First-principles data

wurtzite AlN (P63mc), Sc on Al's site next to interstitial N, charge +1, spin 1, about Cs symmetry, nucleus: Al with 4 N at 1.83 to 1.86 Å, 1.83 Å from the atom with the most spin by DD-PBE0 on HSE06 geometries => ²⁷Al quadrupolar coupling constant 11.5 MHz, spin density integrated over the atom's Voronoi cell 0.032 electrons
α-Al2O3 (R-3c), C on Al's site next to Ga on Al's site, charge 0, spin 1/2, about C1 symmetry, nucleus: Al with 6 O at 1.75 to 2.17 Å, 3.15 Å from the atom with the most spin, mean of 2 alike by PBEsol on HSE06 geometries (remark: this charge is never the stable one; the sign means little, as η is near 1) => ²⁷Al quadrupolar coupling constant -8.16 MHz